Simulation summary

crystal  symmetry  case  functional  remark  result
tetragonal inverse spinel magnesium orthostannate  -  -  HSE  -  volume 11.5 Å³/atom
HfPaO4  #13  -  HSE  -  calculated least direct gap 2.68 eV
BeMgCsClF4  #160  -  HSE  -  calculated band gap 7.00 eV
Zr2HfN2  #166  -  r²SCAN  -  shear modulus 111 GPa; Young's modulus 282 GPa
Zr32O9N27(0001)  #166  slab: large  r²SCAN  -  adsorption energy of H by r2SCAN 0.86 eV
Mg4Sb2O9(0001)  #165  -  r²SCAN  -  ionization energy 6.00 eV
Ti3BO  Pmn21  -  r²SCAN  -  bulk modulus 193 GPa
Ti6Ga5O16  #166  -  r²SCAN  -  formation energy -2.64 eV/atom
DyICl2  C2/m  -  r²SCAN+rVV10  -  bulk modulus 14 GPa
Sr2BN2F  #62  -  r²SCAN  -  shear modulus 27 GPa; Young's modulus 73 GPa
In3TlAs2P2  #35  -  HSE  -  calculated least direct gap 0.29 eV; calculated band gap with spin-orbit coupling 0.21 eV
GaAsO4  P21/c  -  r²SCAN  -  calculated band gap 3.29 eV
Hg2CrV6  #139  -  r²SCAN  -  bulk modulus 111 GPa
OsCsO4(121)  #60  -  r²SCAN+rVV10  -  surface energy 0.20 J/m2
Sc5B8Bi2  #187  -  r²SCAN+rVV10  -  mean surface energy of the equilibrium shape 0.50 J/m²; share of the equilibrium shape on its main form of face 83 %; flatness of the equilibrium shape 9.38; elongation of the equilibrium shape 1
Hg2Hf3N2(10-17)  #166  -  r²SCAN  -  work function 3.51 eV
ThGa2I6  #14  Te_I  r²SCAN+rVV10, against HSE06's band edges  -  defect's donor level, below the conduction-band bottom 2.19 eV; defect's acceptor level, above the valence-band top 0.97 eV; defect's deepest level, from the nearer band edge 0.97 eV
Al6ZnOs4Si  #4  -  r²SCAN  -  density 10.31 g/cm³; cohesive energy 5.54 eV/atom
Cu23Ca6  #225  H_i  r²SCAN  -  binding energy of one added H atom 1.08 eV; volume that one added H atom takes up -4.8 Å³; change of the cell's net moment with one H atom added 0.00 μB
V2NaO4  #59  -  r²SCAN+U  -  formation energy -2.40 eV/atom
ErKS2  #166  -  HSE  4f levels left out  calculated band gap 3.30 eV
LiBiTiO4  P2/c  -  r²SCAN+rVV10  -  net magnetic moment 0.00 μB/atom
LiTiTa3N5  C2/m  -  r²SCAN  -  volume 10.0 Å³/atom
CdZn2BeTe4  Pmn21  -  r²SCAN+rVV10  -  density 5.65 g/cm³; energy above competing phases 11 meV/atom; cohesive energy 2.81 eV/atom